First-principles data

crystal & symmetry & system & theory & remark & result \\
\hline
Co segregated to the coincidence interface between Rh(111) and Ti(0001) & - & solute coverage 1 atom per 1.00 nm², 16:13 coincidence cell, 13.9° rotation, Ti strained 1.6% and 1.6% & DFT (r2SCAN) & not checked against measurements; an idealized interface, with no sites tried inside the Ti; a lower structure may exist; the conductor would break within itself first & free-surface segregation energy from a substitutional site in bulk Rh (negative if bound) (solute on the Ti fracture surface) 0.14 eV \\
adsorbate-free Ir(111) & - & band of the skeletal bend at B bonded to two F and Ir (mixed with the Ir-B stretch of B bonded to two F and Ir; symmetric B-F stretch of F bonded to B; the higher in wavenumber of 2 such; one mode per cell) at the reacting site before the step F* + BF2* → BF3 (earlier: BF3 dissociates at its bond to F), 1.0 nm² supercell & r²SCAN+rVV10 & such values missed their lab check in r2SCAN+rVV10 & harmonic wavenumber 580 cm-1 \\
elementary step SiHI$_3$(ads) → SiHI$_2$(ads) + I(ads) on PF$_3$-precovered (2.9 nm⁻²) δ-Ni$_2$Si(100) with Ni termination, indexed in the b < a < c setting & - & 1.05 nm² surface supercell & harmonic transition-state theory on rev-vdW-DF2 & this method missed its lab check on clean surfaces' barriers; the layer rearranges into a higher form than its reference, and a lower one may exist; an adsorbate has partly split; an adsorbed state may be short-lived & log10 of the forward rate constant in s⁻¹ (200 °C) 9.4; log10 of the forward rate constant in s⁻¹ (300 °C) 10.0; log10 of the forward rate constant in s⁻¹ (400 °C) 10.3 \\
non-crystalline In-Zn oxide of metal composition In:Zn = 5:1 & - & O atom (bonded to 3 In at 2.05 to 2.22 Å), quenched structure 3, no defects & DFT (r2SCAN) & such values missed their lab check; a learned potential made the glass & quadrupole coupling C_Q of ¹⁷O -3.33 MHz; field-gradient asymmetry η 0.81 \\
the aqueous equilibrium [Mo(H2O)6]³⁺ + C6H4O2²⁻ ⇌ [Mo(C6H4O2)(H2O)4]⁺ + 2 H2O & - & ligand, in any protonation state: catecholate & PBE0-D3(BJ)/SMD//B3LYP-D4 with no outer waters & the same calculation in ωB97M-V/SMD missed its lab check; the method's mean absolute error on like measurements is 10.0 log units; a structure keeps a stray imaginary mode & log10 of the binding constant at 25 °C 41.7 \\
Mo((CH3)3CN)2(N(CH3)2)2 adsorbed on Mo(321) precovered with 7.8 O per nm² & - & 1.67 nm² surface supercell & optB88-vdW//rev-vdW-DF2 & the same calculation in rev-vdW-DF2 missed its lab check on clean surfaces; the layer rearranges into a higher form than its reference, and a lower one may exist; it may split as it lands; an adsorbed state may be short-lived & change in adsorption energy from the clean surface (positive if weaker) 1.71 eV \\
aqueous etch step in which water breaks the Si-H bond of Si(SiH$_3$)$_2$(OH)-H (cluster model for silicon) with the aid of H$_3$PO$_4$ & - & with 3 extra explicit water molecules and 1 M etchant, via an associative route & r²SCAN-D4/SMD//B3LYP-D4 & this method missed its lab check; in ωB97M-V/SMD it lies below a neighboring minimum, so is no barrier from that side & Gibbs energy of the second transition state relative to the separated reactants (H transfer, 25 °C) 92.5 kJ/mol \\
tetragonal (P42/nmc) HfO2 with Gd on 6.25% of the cation sites and compensating vacancies on 1.56% of the O sites & - & clamped to the polar phase's (111) plane at +3% biaxial strain, in its own lowest orientation, one quasi-random Hf30Gd2O63 cell & DFT (PBEsol) & the same calculation in r2SCAN+rVV10 missed its lab check; the tetragonal cell is distorted, and is tetragonal only on average & energy relative to the polar Pca21 film -11.3 meV per formula unit \\
an intermediate of the gas-phase oxidative addition RuCl2(CO)2 + SiH2Cl2 → RuH(SiHCl2)Cl2(CO)2 & - & singlet, with both the old and the new bonds & ωB97M-V//ωB97X-D3(BJ) & not checked against measurements & enthalpy at 298 K relative to the separated reactants -86.3 kJ/mol \\
ZnTe & - & K-for-Zn substitution, μ$_i$ = μ$_i$(pure element) for every species & r²SCAN+rVV10 with HSE06 band edges & not converged with the cell's size; not checked against measurements & formation energy with Fermi level in mid gap 0.62 eV; most stable charge with Fermi level in mid gap -1 e \\
a-In–Ga–Zn–O with cation ratio In:Ga:Zn = 3:2:1 & - & Ga atom (bonded to 4 O at 1.84 to 1.96 Å), quenched structure 6, no defects & HSE06 on r²SCAN geometries & such values missed their lab check; a learned potential made the glass & quadrupole coupling C_Q of ⁷¹Ga -22.1 MHz \\
substitutional P on an Si site at the coincidence interface between Pnma NiSi(010) and Ta-terminated WC-type TaN(0001) & - & 1.42 nm² of interface per solute atom, surface cell ratio 5:19, relative rotation 7.4°, residual TaN strain 3.5% / -3% & DFT (PBEsol) & the same calculation in r2SCAN missed its lab check; an idealized interface, with no sites tried inside the TaN; the conductor would break within itself first & Rice-Wang change in the work of separation per solute atom (negative if embrittling) (solute on the NiSi fracture surface) -0.55 eV \\
a 4-atom Mg cluster on bare Si(100), with buckled dimers (p(2×2)) & - & lowest flat-lying form & r²SCAN+rVV10 & - & shortest Mg-Mg distance within the cluster 2.84 Å; shortest distance to a surface Si atom 2.54 Å; net Hirshfeld spin moment on the cluster 0.0 μB; adhesion energy against the free cluster frozen in this shape (positive if bound) 8.37 eV \\
layered hexagonal ZnS alloyed with Cd (25% of the cation sublattice), flat layers imposed & - & cell and ions relaxed to zero stress, single Zn$_{36}$Cd$_{12}$S$_{48}$ SQS cell & r²SCAN+rVV10 & not checked against measurements & energy relative to the wurtzite phase 303.6 meV per formula unit \\
adsorbate-free Cu(111) & - & W atom (bonded to 5 Cl, and to 3 Cu of the surface) of intact adsorbed WCl5, at a coverage of 1.14/nm² & RPBE ΔSCF on r²SCAN+rVV10 geometries & its lab check passed, but had no case like this; may be in another magnetic state; its calibration, in a metal, may not carry over; less sure for a transition metal in a compound & core-level W 4f7/2 binding energy (from the Fermi level, calibrated to one measured line) 31.62 eV \\
a shorted capacitor of polar (Pca21) Hf0.5Zr0.5O2 (001) between RuAl(110) electrodes & - & 8 cation planes thick, ordered alloy, CsCl-type RuAl strained to fit the film, abrupt single-domain model, polarization counted from cubic fluorite, with 1/2 O removed and 1/2 N added for each outermost cation at its top interface, polarized away from the top interface, planes counted from the interface that the polarization points away from & r²SCAN+rVV10 & not checked against measurements & mean cation Bader charge in cation plane 7 2.66 e; mean cation Bader charge in cation plane 8 2.34 e \\
CaNiIn$_4$ & Cmcm & (111) single crystal, transport along [10$\bar{1}$], fully diffuse surface scattering (p = 0) & r²SCAN + a Boltzmann size-effect model & not checked against measurements; its bulk resistivity comes from a calculation that missed its lab check & thin-film resistivity at 295 K (5 nm thick) 30.8 μΩ cm; thin-film resistivity at 295 K (10 nm thick) 22.4 μΩ cm; thin-film resistivity at 295 K (20 nm thick) 17.9 μΩ cm \\
substitutional W (Ni site) at the (101) twin boundary of NiSi in the MnP structure & - & segregant areal density 1.98 nm^-2 & PBEsol + Landauer transport & the same calculation in r2SCAN missed its lab check on pure metals' clean boundaries; a lower structure may exist; may not be converged & specific resistance added to the clean boundary's 1.22 fΩ m²; specific resistance 2.83 fΩ m²; mean electron reflection probability 64.2 %; Landauer conductance per area 0.2268 ×10¹⁵ S/m² \\
wurtzite AlN & P63mc & Ca on Al's site next to Y on Al's site, charge +1, spin 1, about Cs symmetry, nucleus: Al with 4 N at 1.86 to 1.90 Å, 1.9 Å from the atom with the most spin, mean of 2 alike & DD-PBE0 on HSE06 geometries & the isotropic part lacks core polarization & isotropic ²⁷Al hyperfine coupling a -13.5 MHz; axial ²⁷Al hyperfine coupling b (A∥ = a + 2b) 0.46 MHz \\
transition state 1 of aqueous acid hydrolysis by H$_3$O⁺ cleaving the Ge-Se bond of GeH$_2$(OH)-SeGeH$_3$, modelling GeSe & - & 3 further explicit waters, etchant at 1 mol/L, associative path; at this point: 4 H transfers & ωB97M-V/SMD//B3LYP-D4 & - & Ge-Se Wiberg bond order (bond to the leaving group) 0.78; intrinsic atomic orbital charge on the central Ge 0.93 e; intrinsic atomic orbital charge on the leaving Se 0.11 e \\
silicon nitride Si-N scission by OH⁻ with N(CH$_3$)$_4$⁺ (aqueous, cluster model Si(NHSiH$_3$)(NH$_2$)$_2$-NHSiH$_3$) & - & microsolvated by 3 additional H2O, c(preassociated etchant) = 1 mol/L, associative path & ωB97M-V/C-PCM//B3LYP-D4 & this method missed its lab check; ωB97M-V's Si-N barriers are far below those from measured etch rates & Gibbs energy barrier at 25 °C (largest rise from the reactants or any minimum reached first) 66.8 kJ/mol; log10 of the Eyring rate per bond in s⁻¹ (25 °C, 1 mol/L of preassociated etchant) 1.1 \\
Pt impurity at the coincidence-matched Cu(111)/bilayer-graphene heterointerface & - & most favourable site, one solute atom every 0.66 nm², surface cells coinciding 12:13, rotation angle 16.1°, graphene strained -1.5%/-1.5% & r²SCAN+rVV10 & an idealized interface, with no sites tried inside the graphene & shortest Pt-Cu distance from the solute 2.55 Å; shortest Pt-C distance from the solute 3.43 Å; Bader charge of the Pt solute -0.68 e; Voronoi volume of the Pt solute 14.7 Å³ \\
alpha-quartz GeO2 & P3121 & Li on Ge's site, in the growth that favours it most, with chemical potentials relative to the elements of -3.34 eV for Li and -3.08 eV for Ge & r²SCAN with HSE06 band edges & not checked against measurements & formation energy with Fermi level at valence band top (charge +2) 2.31 eV; formation energy with Fermi level at valence band top (charge +1) 4.28 eV; formation energy with Fermi level at valence band top (charge 0) 6.67 eV; formation energy with Fermi level at valence band top (charge -1) 9.33 eV; formation energy with Fermi level at valence band top (charge -2) 13.02 eV; formation energy with Fermi level in mid gap 6.58 eV \\
AlAs (F-43m) with Si replacing 3.12% of the As atoms (6.8×10²⁰ cm⁻³) & - & periodically repeated neutral dopants, lattice constants fixed at the undoped r2SCAN values, no SOC & HSE06 on r²SCAN geometries & not checked against measurements & band velocity relative to the undoped band's (corrected for the array's band folding, at the Fermi surface) 1.01; spectral weight kept by the unfolded band (at the Fermi surface) 72 %; share of the band on Si (at the Fermi surface) 11 %; share of the band on the replaced atom before doping (at the Fermi surface) 2.6 % \\